formula & system & theory & remark & result \\
\hline
α-cristobalite SiO₂(101) with 4.9 single Si-OH groups per nm² & reaction O-H* + SiMe(OMe)3 → O-SiMe(OMe)2* + MeOH (first ligand exchange), surface cell area 1.63 nm² & r2SCAN+rVV10 & - & distance between H and O at the transition state, the shorter of two bonds the reaction forms 1.21 angstrom; TS bond distance H-O, longer of the two bonds formed in the reaction 1.29 angstrom; transition-state interatomic distance of the Si–O bond made in the reaction 1.70 angstrom; TS bond length of the shorter of the two O–H bonds that are cleaved 1.14 angstrom; TS bond length of the longer of the two O–H bonds that are cleaved 1.19 angstrom; TS bond length of the Si–O bond that is cleaved 1.81 angstrom \\
amorphous HfO₂ with 6.7 OH/nm² & reaction OH* + SiMe3(NHSiMe3) → hmds* + H2O (SiMe3(NHSiMe3) = hexamethyldisilazane), 1.19 nm² surface unit cell & r2SCAN+rVV10 & one patch of a glass that a learned potential made & dTS(H–O) of the bond formed in the reaction 1.16 angstrom; dTS(Hf–N) of the bond formed in the reaction 2.44 angstrom; dTS(N–H) of the bond cleaved in the reaction 1.36 angstrom; lower bound on the saddle-point imaginary frequency 942 cm-1 \\
amorphous Al₂O₃ with 7.2 OH/nm² & reaction C3H9OSi* + H* → C3H10OSi at a full inhibitor layer of (dimethylamino)trimethylsilane (bound by SiMe3(NMe2) + H* → SiC3H9* + C2H7N; 2.7 per nm²), 1.11 nm² surface unit cell & r2SCAN+rVV10 & one patch of a glass that a learned potential made; the slab has a lower form & dTS(H–O) of the bond formed in the reaction 1.22 angstrom; dTS(O–H) of the bond cleaved in the reaction 1.29 angstrom; dTS(O–Al) of the bond cleaved in the reaction 1.88 angstrom; lower bound on the saddle-point imaginary frequency 906 cm-1; Ea(with ZPE) − Ea(without ZPE) -0.10 eV \\
a-Si₃N₄ surface bearing 4.3 NH₂ groups and 4.3 NH groups per nm² & reaction N-H* + MoO2(acac)2 → N-MoO(OH)(acac)2* (MoO2(acac)2 = bis(acetylacetonato)dioxomolybdenum), 2.33 nm² surface unit cell & r2SCAN+rVV10 & one patch of a glass that a learned potential made; the slab has a lower form & dTS(H–O) of the bond formed in the reaction 1.17 angstrom; dTS(Mo–N) of the bond formed in the reaction 1.99 angstrom; dTS(N–H) of the bond cleaved in the reaction 1.33 angstrom; lower bound on the saddle-point imaginary frequency 603 cm-1 \\